r²SCAN run on amorphous multicomponent oxide with In, Ga and Zn cations in a mole ratio of 1:1:2, O atom (bonded to 1 In, 1 Ga and 2 Zn at 1.88 to 2.26 Å), non-defective cell, melt-quench realization 6 (remark: such values missed their lab check; a learned potential made the glass) finished: NQCC C_Q for ¹⁷O = 2.58 MHz, η (EFG) = 0.72